Within DFT (r2SCAN), a freestanding sheet of ordered GeTe₀.₂₅S₀.₇₅Se (remark: doubtful) is found to have a mixing energy relative to isostructural GeSSe and GeTeSe sheets of 19.72 meV per atom.
Within DFT (PBE), a freestanding sheet of ordered GeTe₀.₇₅S₀.₂₅Se (remark: doubtful: the cell and its end members may not have kept one structure) is found to have a mixing energy relative to isostructural GeSSe and GeTeSe sheets of 5.436 meV per atom.
Within DFT (PBE), a sheet of Ge2TeSSe2 (remark: doubtful) is found to have a mixing energy relative to isostructural GeSSe and GeTeSe sheets of 13.11 meV per atom.